First-principles data

According to r²SCAN with HSE06 band edges, V(Si) in BaCa2MgSi2O8 [#147] has a (0/−) acceptor level above the valence band of 2.81 eV, a (0/−) acceptor level below the conduction band of 4.12 eV, a (−/3−) transition level above the valence band of 3.07 eV, a (−/3−) transition level below the conduction band of 3.87 eV, a (3−/4−) transition level above the valence band of 3.50 eV and a (3−/4−) transition level below the conduction band of 3.44 eV.
At the r²SCAN level, migration of the P interstitial in GaSb (gallium(III) antimonide) (-1 charge state) (remark: The final single points moved r2SCAN's barrier by +0.25 eV, so it depends on the k-points, or on which electronic state a run finds) shows a 3D migration barrier of 0.79 eV.
At the r²SCAN level, the (20-1) surface of Sc2Cu2Zn3 [C2/m] (ending in half a plane of Sc over Sc) shows an E_vac − EF of 2.92 eV.
At the r²SCAN level, the Cu(i)–Zn(Al) complex in α-aluminum(III) oxide (remark: the host may rearrange around Zn_Al–Cu_i(-2); Zn_Al–Cu_i can rearrange into a lower defect) shows a metastable (−/2−) double acceptor level above the valence band of 6.65 eV.
At the r²SCAN with HSE06 band edges level, Cu on Zn's site in Cu2ZnSnSe4 [I-42m] shows a (0/−) acceptor level above the valence band of 0.05 eV and a (0/−) acceptor level below the conduction band of 0.56 eV.
At the HSE level, As(Al) in AgAl3As2Se2 [#115] (site 1d at 0 0 0.5) (remark: further charges may be stable) shows a (+/0) donor level above the valence band of 0.94 eV and a (+/0) donor level below the conduction band of 1.12 eV.
According to r²SCAN, the (001) surface plane of La2Au3Ga4Al [#115] (terminated by La over Ga) has an E_vac − EF of 2.19 eV.
At the r²SCAN level, dilute O(N) in ScHf4N5 [#87] (remark: with a chemical potential of -3.46 eV for the replaced atom) shows a solution energy relative to the elemental solute of -4.72 eV.